First-principles data

compound; space group; system; method; theoretical band gap Eg [eV]; lab value
Bi2SeSCl2; Pmc21, No. 26; -; rev-vdW-DF2; 1.73; -
Zr2Pt2Ga (100) surface; C2/c, No. 15; 8.8-Å-thick slab; HSE06; 0.00; -
Y3Sc3C2; C2, No. 5; -; r2SCAN+SOC; 0.00; -
UBi2O6 (11-20) surface; P-3m1, No. 164; 7.8-Å-thick slab; HISS; 3.42; -
Fe2Pd8Sb (100) surface; C2/m, No. 12; 6.7-Å-thick slab; HSE06; 0.00; -
Mg8Rh2Au (001) surface; C2/m, No. 12; 18.5-Å-thick slab; r²SCAN; 0.00; -
Rb4Al3In3; Imm2; -; GW (G0W0 from HSE06); 0.45; -
CaTlTeI; R3m, No. 160; -; HSE06; 2.65; -
Cd6S2Se3Te (10-10) surface; P31m, No. 157; 19.3-Å-thick slab; HSE12s; 2.12; -
LaZrCu (001) surface; Cmcm, No. 63; 9.9-Å-thick slab; PBEsol; 0.00; -
Cu2SnS3 (110) surface; Cmc21, No. 36; 11.4-Å-thick slab; HSEsol; 1.18; -
Ru2Pt2NiAl5; P4/mmm, No. 123; -; PBEsol; 0.00; -
CdInSbS; R3m; (11-20) surface, 11.0 Å film; LDA; 0.74; -
Ir4Rh; R-3m, No. 166; -; PBEsol; 0.00; -
LaRu2SiAs (100) surface; I4mm, No. 107; 12.6-Å-thick slab; HSE06; 0.00; -
Sc2C3N6; C2/m, No. 12; -; OFR2; 1.77; -
Ni2MnGa (100) surface; I4/mmm, No. 139; 7.5-Å-thick slab; PBEsol+DMFT; 0.00; bulk Ni2MnGa (phase not stated): band gap = 0 eV (metallic, no gap)
ordered Cs0.5Rb1.5AgP0.5As0.5; Pm, No. 6; -; HSE06; 1.65; -
SrGe2IBr5; Cm, No. 8; -; HSE06; 3.20; -
SrPtIn (10-10) surface; P-62m, No. 189; 19.7-Å-thick slab; HSE06; 0.00; -
TaWN2; Cmc21; (110) surface, 12.2 Å film; HSE06; 0.00; -
stannite Cu2HgSnSe4; I-42m, No. 121; -; r²SCAN; 0.00; band gap = 0.17 eV (tetragonal)
Mo4ReS8Se2; Cm, No. 8; isolated sheet, 2-layer stack; HSE03; 0.00; -
Ti2CO; P4/mmm, No. 123; -; HSE06; 0.00; -